With hybrid DFT (HSE06), we obtain for a (101̄0) slab of hexagonal Ta-Co-Sn compound Ta₂Co₃Sn [P6₃/mmc] (8.6 Å film) a calculated VBM–CBM gap of 0.0 eV.
Calculations on orthorhombic Pb₂CdTe₃ (lead cadmium telluride) [Immm] with DFT (PBEsol) yield a V/N of 31 A^3/atom.